Formula & Symmetry & Functional & Remark & Energy of mixing ΔE_mix (reference states: Cu2GeSSe2 and Cu2GeSTe2, both in space group Imm2) [meV per atom] \\
\hline
Cu2GeSTeSe & P1 & rMS-RPBEl & doubtful: it includes the strain energy of another functional's geometry & 8.688 \\